{"compound": "bare Ru(0001) surface", "system": "reaction CoCp(CO)2 → Co(C5H5)(CO)* + CO* (CoCp(CO)2 = dicarbonyl(cyclopentadienyl)cobalt) at a full inhibitor layer of aniline (bound by aniline → C6H6N* + ½ H2; 1.9 per nm²), 1.57 nm² cell", "method": "rev-vdW-DF2//r2SCAN+rVV10", "remark": "not checked against measurements; its electronic state is in doubt", "ETS − E(separated reactants) [eV]": -2.41, "barrier height measured from the adsorbed state [eV]": 0.44}
{"compound": "amorphous TiO2 surface with an OH density of 4.1 nm⁻²", "system": "reaction O-H* + MoCl5 → O-MoCl4* + HCl at a full inhibitor layer of trimethoxy(propyl)silane (bound by Si(nPr)(OMe)3 + H* → SiC5H13O2* + CH4O; 2.0 per nm²), less one molecule per cell,, 1.46 nm² cell", "method": "r2SCAN+rVV10", "remark": "not checked against measurements; one patch of a glass that a learned potential made", "ETS − E(separated reactants) [eV]": -0.34, "barrier height measured from the adsorbed state [eV]": 1.10, "change in transition-state energy due to the inhibitor (inhibited − uninhibited, most favorable site on each) [eV]": 0.64, "ΔE, separated reactants → adsorbed products [eV]": -1.14, "ΔE, separated reactants → separated products [eV]": -0.75}
{"compound": "amorphous SiO2 surface with an OH density of 4.1 nm⁻²", "system": "reaction O-H* + Ru(cymene)(chd) → O-Ru(cymene)(chd·H)* (Ru(cymene)(chd) = (1,3-cyclohexadiene)(p-cymene)ruthenium) at a full inhibitor layer of acetic acid (bound by AcOH + OH* → C2H3O2* + H2O; 3.4 per nm²), less one molecule per cell,, 1.45 nm² cell", "method": "HSE06-D3(BJ)//r2SCAN+rVV10", "remark": "not checked against measurements; an unconfirmed saddle; one patch of a glass that a learned potential made; the slab has a lower form", "ETS − E(separated reactants) [eV]": -0.21, "barrier height measured from the adsorbed state [eV]": 0.78, "change in transition-state energy due to the inhibitor (inhibited − uninhibited, most favorable site on each) [eV]": 0.44}
{"compound": "amorphous Al2O3 surface with an OH density of 7.2 nm⁻²", "system": "reaction Mo(CO)6 → Mo(CO)5* + CO at a full inhibitor layer of 1,2,4-triazole (bound by triazole + OH* → C2H2N3* + H2O; 2.7 per nm²), less one molecule per cell,, 1.11 nm² cell", "method": "optB88-vdW//r2SCAN+rVV10", "remark": "not checked against measurements; one patch of a glass that a learned potential made; the slab has a lower form", "ETS − E(separated reactants) [eV]": 0.44, "barrier height measured from the adsorbed state [eV]": 1.20, "ΔE, separated reactants → adsorbed products [eV]": -0.12, "ΔE, separated reactants → separated products [eV]": 0.23}
{"compound": "bare W(110)", "system": "reaction Mo(cht)(CO)3 → Mo(cht)(CO)2* + CO* (Mo(cht)(CO)3 = tricarbonyl(cycloheptatriene)molybdenum) at a full inhibitor layer of 3-hexyne (bound by hexyne → C6H9* + ½ H2; 3.4 per nm²), less one molecule per cell,, 1.48 nm² cell", "method": "r2SCAN+rVV10", "remark": "not checked against measurements; from a constrained structure, not a true saddle; the top may be a constrained point on the way into the layer", "ETS − E(separated reactants) [eV]": -0.36, "change in transition-state energy due to the inhibitor (inhibited − uninhibited, most favorable site on each) [eV]": 5.71}
{"compound": "a-Si3N4 with 4.3 NH2/nm² and 4.3 NH/nm²", "system": "reaction N-H* + SiHCl3 → N-SiHCl2* + HCl, 1.16 nm² cell", "method": "ωB97M-V//r2SCAN+rVV10 with a CCSD(T) cluster correction", "remark": "r2SCAN+rVV10 missed its lab check on barriers; its edge-sharing tetrahedra may be unusually reactive; one patch of a glass that a learned potential made; the slab has a lower form", "ETS − E(separated reactants) [eV]": -0.27}
{"compound": "bare (100) face of TiN", "system": "reaction Ru(EtCp)(dmpd) → Ru(dmpd)* + EtCp* (Ru(EtCp)(dmpd) = (2,4-dimethylpentadienyl)(ethylcyclopentadienyl)ruthenium) at a full inhibitor layer of acetic acid (bound by AcOH → C2H3O2* + ½ H2; 5.6 per nm²), 1.78 nm² cell", "method": "rev-vdW-DF2//r2SCAN+rVV10", "remark": "not checked against measurements; a surface atom is drawn up, over an unknown barrier; from a constrained structure, not a true saddle; its electronic state is in doubt", "ETS − E(separated reactants) [eV]": 6.50, "barrier height measured from the adsorbed state [eV]": 6.96, "change in transition-state energy due to the inhibitor (inhibited − uninhibited, most favorable site on each) [eV]": 5.88}
{"compound": "bare Cu(111) surface", "system": "reaction [C4H9S]* + Ru(EtCp)2 → EtCp* + [C4H9S]Ru(EtCp) (Ru(EtCp)2 = bis(ethylcyclopentadienyl)ruthenium) at a full inhibitor layer of butanethiol (bound by BuSH → C4H9S* + ½ H2; 6.1 per nm²), less one molecule per cell,, 1.48 nm² cell", "method": "optB88-vdW//r2SCAN+rVV10", "remark": "not checked against measurements; a higher saddle may lie on the way; an inhibitor lifts off the surface, over an unknown barrier; an unconfirmed saddle; includes a rearrangement of the surface; the top may be a constrained point on the way into the layer", "ETS − E(separated reactants) [eV]": 1.82, "barrier height measured from the adsorbed state [eV]": 2.84}
{"compound": "amorphous HfO2 surface with an OH density of 6.7 nm⁻²", "system": "reaction O-H* + Ru(EtCp)2 → O-Ru(EtCp)* + EtCpH (Ru(EtCp)2 = bis(ethylcyclopentadienyl)ruthenium) at a full inhibitor layer of acetylacetone (enol) (bound by Hacac + OH* → C5H7O2* + H2O; 3.3 per nm²), 1.19 nm² cell", "method": "optB88-vdW//r2SCAN+rVV10", "remark": "not checked against measurements; a higher saddle may lie on the way; a surface atom is drawn up, over an unknown barrier; an unconfirmed saddle; one patch of a glass that a learned potential made", "ETS − E(separated reactants) [eV]": 2.98, "change in transition-state energy due to the inhibitor (inhibited − uninhibited, most favorable site on each) [eV]": 2.58}
{"compound": "amorphous Si36O75H6 cell representing SiO2 with one OH per six silicon atoms", "system": "reaction Si-OH + HCl → Si-Cl + H2O of one molecule with one Si-OH bond, mean over 3 typical bonds", "method": "r2SCAN+rVV10", "remark": "barely checked against measurements; the glass is a bond-switching model; probably about 0.2 eV too low, to judge by coupled cluster on molecules", "E(TS) − E(free molecule) − E(empty glass) [eV]": 0.94, "activation barrier ΔE‡ referenced to the molecule's most stable precursor state at the bond [eV]": 1.29}
{"compound": "native oxide of tungsten, modeled as amorphous WO3 with 4.1 OH per nm²", "system": "reaction O-[C3H9Si]* + Ru(EtCp)2 → O-Ru(EtCp)* + [C3H9Si]EtCp (Ru(EtCp)2 = bis(ethylcyclopentadienyl)ruthenium) at a full inhibitor layer of (dimethylamino)trimethylsilane (bound by SiMe3(NMe2) + H* → SiC3H9* + C2H7N; 2.7 per nm²), less one molecule per cell,, 1.46 nm² cell", "method": "HSE06-D3(BJ)//r2SCAN+rVV10", "remark": "not checked against measurements; from a constrained structure, not a true saddle; one patch of a glass that a learned potential made", "ETS − E(separated reactants) [eV]": 4.92, "barrier height measured from the adsorbed state [eV]": 5.94}
{"compound": "bare Mo(110) surface", "system": "reaction Ru(tmm)(CO)3 → C7H5O3Ru* + H* (by C-H scission; Ru(tmm)(CO)3 = tricarbonyl(trimethylenemethane)ruthenium) at a full inhibitor layer of ethanol (bound by EtOH → C2H5O* + ½ H2; 5.9 per nm²), less one molecule per cell,, 1.54 nm² cell", "method": "r2SCAN+rVV10", "remark": "not checked against measurements; a lower path may exist; the inhibitors move aside, over an unknown barrier; the reference layer relaxed to a lower form; the top may be a constrained point on the way into the layer", "ETS − E(separated reactants) [eV]": 0.31, "change in transition-state energy due to the inhibitor (inhibited − uninhibited, most favorable site on each) [eV]": 5.49}
{"compound": "hydrogenated amorphous silicon carbide (SiC:H) with 42% H (modelled as Si40C44H60)", "system": "reaction Si-CH3 + H2 → Si-H + CH4 of one molecule with one Si-CH3 bond, at one 1.88 Å bond picked as typical, with the attacked Si bonded to 4 C, and the leaving C to 3 H and 1 Si at angles of 106°, 108° and 120° to the bond", "method": "rev-vdW-DF2 on r2SCAN+rVV10 geometries", "remark": "barely checked against measurements; the glass is a bond-switching model; other bonds change too; probably about 0.2 eV too low, to judge by coupled cluster on molecules", "E(TS) − E(free molecule) − E(empty glass) [eV]": 2.95, "activation barrier ΔE‡ referenced to the molecule's most stable precursor state at the bond [eV]": 2.78}